Simulation summary

Q: What does Stillinger-Weber (force field) give for Hg₃Cd₃SeTe₅ (space group Cm)?
A: The polycrystalline shear modulus in the Voigt-Reuss-Hill approximation is 17.83 GPa, the VRH Young's modulus is 47.11 GPa and the Poisson's ratio (Hill) is 0.321.

Q: What does HSE06 give for a sheet of SnBiSbTe4?
A: The CBM depth below vacuum is 4.26 eV.

Q: What does r2SCAN give for GaInP₂ (space group R3̄m)?
A: The a-axis length is 3.996 angstrom and the length of lattice vector c is 40.12 angstrom.

Task: estimate the MACE-MPA-0 (machine-learned potential) result for Cu₂Pt₂Zr₃Hf₅ (space group Cm).
Answer: mean atomic volume 19.4 Å^3/atom

Task: estimate the LDA result for Ga substituting for Mg (site 1 of 2) in MgCdTe2 (space group R3m) (1 in 8) (remark: doubtful: it includes the strain energy of another functional's geometry).
Answer: ΔE_sub 1.96 eV

Q: What does r2SCAN give for a (101̄0) slab of NiPd₂Sb₆ (space group P3̄1m) (17.2 Å thick)?
A: The avg. NN distance rNN is 2.602 angstrom, the distance between the top and bottom atomic planes of the slab is 15.12 angstrom and the shortest interatomic distance is 2.572 angstrom.

Task: estimate the PET-OMAD-S (machine-learned potential) result for a (110) slab of AlAgZr (space group Cmcm) (9.1 Å thick).
Answer: surface energy 1.73 J/m^2

Task: estimate the PBEsol+DMFT result for ZnCoRhMn (space group F4̄3m).
Answer: max. long-lived d moment (PM state) 3.333 μB and instantaneous d-shell moment (maximum over sites) 3.542 μB

Q: What does r2SCAN+rVV10 give for SnGa₂Co₂ (space group P3̄m1)?
A: The DOS near EF (about ±0.2 eV) is 0.691 states/eV per atom.

Task: estimate the LDA result for Ge-site Bi in GeSi₄C₄Sn (space group Cm) (sublattice concentration 1/5).
Answer: DOS near EF (about ±0.4 eV) 0.140 states/eV per atom

Q: What does r2SCAN give for the (11-20) surface of Mg2Pb3S4Se (space group R-3m) (8.0 Å film) (remark: doubtful: the cells may differ in a second way, such as a distortion that only some of them made, so their differences needn't come from the stated change)?
A: The VBM depth below vacuum is 5.22 eV.

Task: estimate the r2SCAN result for MgBaO₂ (space group P4/nmm).
Answer: enthalpy of formation -2.83 eV/atom

Task: estimate the PET-OMat-S (machine-learned potential) result for K₂RbI₃ (space group Immm).
Answer: K0 10 GPa

Q: What does r2SCAN give for a neutral Hf antisite on the Cr site (site 1 of 3) in HfCrCN (space group P3m1) (48-atom supercell, elemental reference states) (remark: doubtful)?
A: The energy of formation is -2.22 eV.

Task: estimate the OFR2 result for a neutral Al antisite on the Au site (next to 4 Al and 8 Pd) in AlAu₃Pd₄ (space group I4/mmm) (32-atom supercell, elemental reference states) (remark: doubtful: it includes the strain energy of another functional's geometry).
Answer: energy of formation -2.05 eV

Task: estimate the PET-OMat-S (machine-learned potential) result for Rh₂Cr₂VTa₇ (space group Cm).
Answer: mean atomic volume 16.1 Å^3/atom